Within DFT-r2SCAN, Sc5AlN6 (C2/m) (+0.75% uniaxial strain along [100]) is found to have an E(ε) − E(0) of 0.703 meV/atom and a uniaxial stress σ (positive in tension) of 3.088 GPa.

Na4LiF5 (I4/mmm) (+2% biaxial strain in the (001) plane, other dimensions held) was studied in PET-MAD-S 1.6 (machine-learned potential), where its E(ε) − E(0) equals 3.762 meV/atom and its mean in-plane stress (negative in compression) equals 2.469 GPa.

Within rigid-ion Morse (force field), MgZnSiO4 (C2/m) (-1% uniaxial strain along [010]) is found to have an E(ε) − E(0) of 0.248 meV/atom and a uniaxial stress σ (positive in tension) of -0.758 GPa.

Within PET-MAD-S 1.6 (machine-learned potential), Zr3Si3N8 (P-6) (-1.6% biaxial strain in the (0001) plane) is found to have an E(ε) − E(0) of 4.789 meV/atom and a mean in-plane stress (negative in compression) of -3.415 GPa.